Calculated properties

missing O atom with 2 H atoms added, near the boundary of amorphous La2O3 on amorphous SiO2, a-La2O3 side of interface 1, d = 1.8 Å; r2SCAN (remark: one site in one model; the same calculation in HSE06 missed its lab check); 0/-1 trap level above the valence band edge of amorphous La2O3 3.52 eV
near-interface oxygen vacancy in a-La2O3/a-HfO2, a-HfO2 side, 0.5 Å from interface 1, local coordination 2 Hf + 2 La; TASK (remark: one site in one model; the same calculation in HSE06 missed its lab check); +1/0 trap level above the valence band edge of amorphous La2O3 3.21 eV; 0/-1 trap level above the valence band edge of amorphous La2O3 3.58 eV